Calculated properties

| Compound | Symmetry | Case | Functional | Remark | Result |
|---|---|---|---|---|---|
| A-type lanthanum oxide | - | Si(La)–N(O) center, charge +3, spin 1/2, on the O site with 4 La at a mean 2.39 Å, about C1 symmetry, nucleus: Si with 3 O at 1.63 to 1.64 Å and 1 N at 1.82 Å, part of the defect, 1.82 Å from the atom with the most spin | DD-PBE0 on HSE06 geometries | - | net spin within the atom's Voronoi cell 0.006 electrons |
| tetragonal strontium titanate | - | Cr(Ti), charge 0, spin 1, about C1 symmetry, nucleus: Ti with 6 O at 1.87 to 2.06 Å, 3.86 Å from the atom with the most spin, mean of 2 alike | PBEsol on HSE06 geometries | some of the distortion may be the host's own | net spin within the atom's Voronoi cell 0.020 electrons |
| 4H-silicon carbide | - | Be(Si)–B(Si) center, 4H polytype, charge 0, spin 1/2, on the hexagonal site of Si and the hexagonal site of Si, about C1 symmetry, nucleus: Si with 4 C at 1.86 to 1.90 Å, 1.86 Å from the atom with the most spin | r2SCAN on HSE06 geometries | the cell is far too small for this state | net spin within the atom's Voronoi cell 0.000 electrons |
| α-quartz SiO2 | P3221 | Cd on Si's site, charge +1, spin 3/2, about C1 symmetry, nucleus: Si with 4 O at 1.60 to 1.67 Å, 1.67 Å from the atom with the most spin | r2SCAN on HSE06 geometries | a lower, rearranged state exists | net spin within the atom's Voronoi cell 0.000 electrons |
| diamond cubic Si | Fd-3m | W on Si's site, charge -1, spin 1/2, about D2d symmetry, nucleus: Si with 3 Si at 2.35 to 2.36 Å and 1 W at 2.41 Å, 2.41 Å from the atom with the most spin, mean of 4 alike | HSE | - | net spin within the atom's Voronoi cell 0.013 electrons; l = 0 projected spin population in the atom's PAW sphere -0.005 electrons; Np↑ − Np↓ in the atom's PAW sphere -0.013 electrons; d-orbital spin population in the atom's PAW sphere 0.007 electrons |
| alpha-alumina | R3̄c | Si(Al)–Cl(O) center, charge -1, spin 1/2, about C1 symmetry, nucleus: Cl with 3 Al at 2.13 to 2.22 Å, part of the defect, 2.71 Å from the atom with the most spin | PBEsol on HSE06 geometries | - | net spin within the atom's Voronoi cell 0.074 electrons |
| GaAs (gallium arsenide) | - | Ga(As)–As(Ga) center, charge -1, spin 1/2, about C3v symmetry, nucleus: Ga with 3 Ga at 2.39 Å and 1 As at 2.49 Å, part of the defect, 4.03 Å from the atom with the most spin | r2SCAN on HSE06 geometries | this charge is never the stable one | net spin within the atom's Voronoi cell 0.033 electrons |
| β-silicon nitride | P6₃/m | Hf(Si)–Ge(Si) center, charge -1, spin 1/2, about C1 symmetry, nucleus: Si with 4 N at 1.65 to 1.74 Å, 3.09 Å from the atom with the most spin | DD-PBE0 on HSE06 geometries | this charge is never the stable one | net spin within the atom's Voronoi cell 0.014 electrons |
| monoclinic zirconia | P2₁/c | Fᵢ–F(O) center, charge +1, spin 1/2, on the O site with 3 Zr at a mean 2.09 Å, about C1 symmetry, nucleus: F with 1 O at 2.09 Å, 3 Zr at 2.18 to 2.63 Å and 1 F at 2.24 Å, part of the defect, 2.09 Å from the atom with the most spin | r2SCAN on HSE06 geometries | - | net spin within the atom's Voronoi cell 0.137 electrons |
| cubic boron nitride | - | N(B), charge +1, spin 1/2, about C3v symmetry, nucleus: B with 4 N at 1.51 to 1.57 Å, 1.51 Å from the atom with the most spin, mean of 3 alike | r2SCAN on HSE06 geometries | - | net spin within the atom's Voronoi cell -0.005 electrons |
| sinoite (disilicon dinitride oxide) | - | Cr(Si), charge -1, spin 3/2, about C1 symmetry, nucleus: Si with 1 O at 1.63 Å and 3 N at 1.68 to 1.74 Å, 3.17 Å from the atom with the most spin | DD-PBE0 on HSE06 geometries | - | net spin within the atom's Voronoi cell 0.009 electrons |
| Ge (germanium) | - | Co(Ge), at the measured lattice, charge 0, spin 1/2, about C3v symmetry, nucleus: Ge with 4 Ge at 2.44 to 2.45 Å, 6.17 Å from the atom with the most spin, mean of 3 alike | HSE | may be spin-contaminated | net spin within the atom's Voronoi cell 0.009 electrons; l = 0 projected spin population in the atom's PAW sphere 0.003 electrons; Np↑ − Np↓ in the atom's PAW sphere 0.003 electrons |